According to MACE-MPA-0 (machine-learned potential), Ti3Pb [P63/mmc] has an E$_{f}$ of -0.07 eV atom⁻¹.

At the HSE06 level, RuIrGa$_{2}$ [P4/mmm, no. 123] shows a density of states within about 0.2 eV of the Fermi energy of 0.197 states/eV per atom and an average v$_{F}$ of 10.79 10⁵ m/s.